DFT results

According to hybrid DFT (HSE06), SnSiO4 (I-4) has a V/N of 18 A^3/atom.
According to hybrid DFT (HSE06), MnRu2Sb (#166) has a V/N of 15 A^3/atom.
At the DFT (PBEsol) level, Ta5Co (#12) shows a V/N of 16 A^3/atom.
At the BEEF-vdW level, Mg4Bi (P-3m1) shows a V/N of 25 A^3/atom.